First-principles data

When CH<sub>3</sub>C(C)CCCH<sub>3</sub>_ad → 2 CH<sub>3</sub>CC_ad on Ru(10-11) is calculated with harmonic transition-state theory on rev-vdW-DF2 (remark: this method missed its lab check on barriers), the log10(k<sub>f</sub>/s⁻¹) at 200 °C is 5.2, the log10(k<sub>f</sub>/s⁻¹) at 300 °C is 6.7, the log10(k<sub>f</sub>/s⁻¹) at 400 °C is 7.7 and the log10 of the reverse rate constant in s⁻¹ at 300 °C, per site at unit coverages is 2.2. We ran harmonic transition-state theory on optB88-vdW//rev-vdW-DF2 on removal of the N(CH<sub>3</sub>)<sub>2</sub> ligand from adsorbed Mo(N(CH<sub>3</sub>)<sub>2</sub>) on Mo(110) to form Mo* + N(CH<sub>3</sub>)<sub>2</sub>* (remark: the same calculation in rev-vdW-DF2 missed its lab check on barriers) and found that its log10(k<sub>f</sub>/s⁻¹) at 200 °C is 7.9, its log10(k<sub>f</sub>/s⁻¹) at 300 °C is 8.7, its log10(k<sub>f</sub>/s⁻¹) at 400 °C is 9.3 and its log10 of the reverse rate constant in s⁻¹ at 300 °C, per site at unit coverages is 7.4.